Calculated properties

We ran ωB97M-V/SMD//B3LYP-D4 with no outer waters on the [Si(C6H4O2)2(OH)2]²⁻ dianion in the aqueous phase (octahedral, singlet, ligand bound by 4 phenolic O; ligand, in any protonation state: catecholate) and found that its highest occupied orbital eigenvalue ε_H is -7.276 eV, its E(LUMO) (may correspond to a diffuse state) is 1.005 eV, its continuum solvation free energy ΔG_solv is -750.2 kJ/mol and its molecular dipole moment referenced to the center of mass is 7.31 D. We ran HISS on the point defect Ag_Ga in indium gallium zinc oxide [P2/m] (ordered cations, spin moment of 1 μB in the -1 charge state and 0 μB in the -2 charge state) (remark: such barriers missed their lab check, and real ones can be far lower) and found that its classical barrier to electron trapping by the defect in charge state -1, from configuration-coordinate curves is 0.03 eV, its ΔE_b for e⁻ capture (Marcus), initial charge state -1 is 0.04 eV, its hole capture barrier E_b (classical, CCD, initial charge state q = -2) is 0.75 eV and its Marcus activation energy for hole capture by the defect in charge state -2 is 0.61 eV. We ran r2SCAN+rVV10 with PBEsol's Born charges and ε∞ on anatase TiO2:Y,V (1 Y and 1 V at Ti sites, 8-formula-unit cell) (Cm symmetry, lowest in energy of the configurations tested, zero-stress cell, axes as in ideal anatase (a ≤ b), single domain at constant strain and 0 K) (remark: this method missed its lab check; a very soft mode makes the permittivity uncertain along one axis; functionals disagree over twofold along one direction; functionals give different space groups; the cell is polar, so this may be a frozen ferroelectric's response) and found that its static relative permittivity ε_r (lowest principal value) is 20.9, its second-largest eigenvalue of the total (electronic + ionic) dielectric tensor is 52.8 and its largest principal zero-frequency dielectric constant is 263. When a C atom (in a molecule with no bond to the surface; bonded to H and 2 O) of intact adsorbed HCOOH on hydroxylated α-Al2O3(0001), with 15.3 bridging OH per nm² (coverage 0.73 per nm²) is calculated with r2SCAN ΔSCF on r2SCAN+rVV10 geometries (remark: not checked against measurements), the initial-state part of the C 1s shift (relative to C bonded to H and 2 O in gaseous HCOOH) is -0.65 eV.